{"compound": "ErCuW2O8", "space_group": "P-1, #2", "method": "HSE06", "volume per atom [Å³ per atom]": 12.8}
{"compound": "BaAgTl3", "space_group": "I4mm, #107", "method": "r2SCAN", "volume per atom [Å³ per atom]": 30.4}